| compound | space group | case | functional | remark | result |
|---|---|---|---|---|---|
| Sc₂Rh₃Sn₂ | R3m | - | WC | - | electronic density of states near the Fermi level (within about 0.4 eV) 0.441 states/eV per atom |
| Li₈IrO₆ | R3̄ | substitutional lead on the lithium site (PbLi) (4-fold site), dopant: Pb, 6.25% | DFT (r2SCAN) | doubtful: the result may have an error that comes from the set-up or the analysis | average distance from the impurity site to the 4 nearest atoms 2.438 Å |
| Sc2CoSi2 | P4/mbm | (100) surface, 6.1 Å film | DFT-PBEsol | - | surface energy σ 1.94 J m-2 |
| Sr2UCu2S5 | C2/m | (010) surface, 7.8 Å film | HSE12 | - | ionization energy 4.87 eV |
| VCr3 | Cmcm | neutral Cr vacancy (next to 4 Cr and 4 V), 32-atom cell | DFT (r2SCAN) | - | electronic density of states near the Fermi level (within about 0.4 eV) 0.702 states/eV per atom |
| V4Cr3Mo2 | Cm | - | vdW-DF2 | - | ΔEf -0.07 eV/atom |
| RbFeO₆I | P312 | neutral argon at an interstitial site (Arᵢ), 27 atoms/cell | PBE0-1/3 | - | theoretical largest energy gap near the Fermi level 4.878 eV; theoretical energy gap between occupied and unoccupied states 4.878 eV; net spin magnetic moment per cell 6 μ_B; largest local spin magnetic moment μ_spin 1.939 μ_B |
| VOF | Pnma | - | HISS | - | theoretical band gap 4.50 eV |